Simulation summary

formula, space group, system, lab value, theory, remark, result
trigonal BaZnO2 (barium zincate), P3121, -, -, r²SCAN, -, heat of formation -2.3 eV per atom
monoclinic Ta2BiY3O12, P2/c, partner: Ag(111), -, r²SCAN, -, "W_adh with Ag(111) (DFT, r²SCAN) 0.64 J m⁻²; adhesion-to-cohesion ratio for contact with silver (111) at the r²SCAN level 0.35"
orthorhombic Ni2CoThY3KC9, Pmn21, -, -, r²SCAN, -, magnetization M 0.0 μB per atom
Ibam SiSe2(010) covered by Fm-3m Li2Se(110), -, -, -, r2SCAN+rVV10 with HSE06 band edges, -, band offset VBM(Li2Se) − VBM(SiSe2) 0.857 eV; band offset CBM(Li2Se) − CBM(SiSe2) 1.88 eV
film of P4/mmm FePt(001) on Fm-3m KCl(100), -, -, -, r2SCAN+rVV10, this method failed a lab check: work of separation, work of separation (WoS) 0.506 J m⁻²
film of Cmcm TaB(010) on Cmce KO(110), -, -, -, r2SCAN+rVV10 with HSE06 band edges, this method failed a lab check: a barrier's change between two metals on one substrate, electron Schottky barrier 1.99 eV; hole Schottky barrier 2.25 eV
cubic WB (tungsten monoboride), Fm-3m, -, -, r²SCAN, -, magnetization M 0.0 μB per atom
orthorhombic MnB (manganese monoboride), Cmcm, -, MnB (Pnma): density 6.2 g/cm³ (288 K), r²SCAN, -, crystallographic density Dx 6.54 g cm⁻³; energy relative to competing phases 11 meV/atom; cohesive energy 5.17 eV per atom; electronic density of states at the Fermi level N(EF) 0.31 per eV per atom
Fm-3m MgSe(100) covered by Pnma SrCaSn(100), -, -, -, r2SCAN+rVV10 with HSE06 band edges, -, band offset VBM(SrCaSn) − VBM(MgSe) 2.49 eV; band offset CBM(SrCaSn) − CBM(MgSe) 0.574 eV
film of Fd-3m MgCu2(100) on P42/mnm SnO2(100), -, -, -, r2SCAN+rVV10, -, minimum distance across the interface d_min 1.91 angstrom; interfacial dipole energy -2.34 eV
"film of I4/mmm In(110) on P42/mnm SnO2(100), lattice match 3", -, -, -, r2SCAN+rVV10, -, minimum distance across the interface d_min 2.16 angstrom; interfacial dipole energy -1.82 eV
BiMg9In15Sn7N32, Cm, -, -, r²SCAN, -, heat of formation -0.3 eV per atom
Mg3Ca on amorphous HfO2, -, -, -, r2SCAN with HSE06 band edges, a learned potential made the glass; doubtful, hole Schottky barrier 4.60 eV
film of C2/m Ni3Sn4(001) on Pnma SrHfO3(010), -, -, -, r2SCAN+rVV10, -, minimum distance across the interface d_min 2.06 angstrom; interfacial dipole energy 1.50 eV
film of P4/mmm MnGa(001) on P4/nmm BiOCl(001), -, -, -, r2SCAN+rVV10, -, minimum distance across the interface d_min 2.92 angstrom
film of Pm-3m RuAl(110) on Fm-3m YSb(100), -, -, -, r2SCAN+rVV10, -, work of separation (WoS) 2.38 J m⁻²; minimum distance across the interface d_min 2.60 angstrom; Φ(RuAl) − Φ(YSb) 0.728 eV
film of Pnma TiSi(110) on Ia-3 In2O3(110), -, -, -, r2SCAN+rVV10 with HSE06 band edges, this method failed a lab check: a barrier's change between two metals on one substrate, electron Schottky barrier -0.394 eV; hole Schottky barrier 3.00 eV
film of Fm-3m Ag(111) on Fd-3m Gd2Sn2O7(110), -, -, -, r2SCAN+rVV10 with HSE06 band edges, this method failed a lab check: a barrier's change between two metals on one substrate; 4f levels left out, electron Schottky barrier 1.74 eV; hole Schottky barrier 2.81 eV
"F-43m BeSe(110) covered by P-3m1 SnS2(0001), lattice match 2", -, -, -, r2SCAN+rVV10 with HSE06 band edges, -, band offset VBM(SnS2) − VBM(BeSe) -0.833 eV; band offset CBM(SnS2) − CBM(BeSe) -1.89 eV
P-3m1 Ag2BaS2(0001) covered by Fm-3m NaCl(100), -, -, -, r2SCAN+rVV10 with HSE06 band edges, -, band offset VBM(NaCl) − VBM(Ag2BaS2) -2.52 eV; band offset CBM(NaCl) − CBM(Ag2BaS2) 2.17 eV
Ni(001) bonded to Ca-terminated CaZrO3(010), -, -, -, r2SCAN+rVV10, -, interface spacing 2.20 angstrom
tetragonal GaPt6Er, P4/mmm, (1 1 2) facet, -, r²SCAN, -, E_surf 1.7 J m⁻²
film of La on BAs(001), -, -, -, r2SCAN with HSE06 band edges, this method failed a lab check: a barrier's change between two contacts on one III–V crystal; this method failed a lab check: a barrier's change between two nitrides or other such compounds on Si or Ge, electron Schottky barrier 1.17 eV; hole Schottky barrier 0.592 eV
single-layer MoTe2 on an AuIn2(111) electrode, -, -, -, r2SCAN+rVV10 with HSE06 band edges, "this method failed a lab check: a barrier's change between two contacts, against spectra", electron Schottky barrier 0.539 eV; hole Schottky barrier 0.837 eV
"film of Pm-3m TmAu(100) on P42/mnm SnO2(100), lattice match 3", -, -, -, r2SCAN+rVV10, this method failed a lab check: work of separation, work of separation (WoS) 4.72 J m⁻²
"4H SiC(10-10) on P63mc AlN(10-10), fit 2", -, -, -, r2SCAN+rVV10 with HSE06 band edges, -, band offset VBM(SiC) − VBM(AlN) 0.756 eV; band offset CBM(SiC) − CBM(AlN) -1.75 eV
film of Fm-3m Ag(100) on P42/mnm GeO2(100), -, -, -, r2SCAN+rVV10, this method failed a lab check: work of separation, work of separation (WoS) 0.748 J m⁻²
In0.5625Ga0.4375As0.0625Sb0.9375/In0.25Al0.75As0.5Sb0.5 on In0.125Al0.875Sb(001), -, -, -, HSE06 with spin–orbit coupling, -, band offset CBM(In0.25Al0.75As0.5Sb0.5) − CBM(In0.5625Ga0.4375As0.0625Sb0.9375) 0.478 eV; band offset VBM(In0.5625Ga0.4375As0.0625Sb0.9375) − VBM(In0.25Al0.75As0.5Sb0.5) 0.530 eV; computed Eg(In0.5625Ga0.4375As0.0625Sb0.9375) 0.190 eV; computed Eg(In0.25Al0.75As0.5Sb0.5) 1.20 eV
Fm-3m LiCl(100) on Pa-3 RuS2(100), -, -, -, r2SCAN+rVV10, -, work of separation (WoS) 0.334 J m⁻²; minimum distance across the interface d_min 2.56 angstrom; interfacial dipole energy -0.843 eV
film of Fm-3m Ni(100) on Fm-3m MgS(100), -, -, -, r2SCAN+rVV10, -, minimum distance across the interface d_min 2.24 angstrom; interfacial dipole energy 2.25 eV
single-layer antimonene on a Ta2Se electrode, -, -, -, r2SCAN+rVV10, -, unrelaxed W_sep 0.303 J m⁻²; interface distance d 3.40 angstrom; WF of the contact 3.77 eV; change in vacuum level upon adsorption of the 2D material 0.217 eV
film of Ti5Ge3 on InGaAs2(001), -, -, -, r²SCAN, -, interface energy 0.230 J m⁻²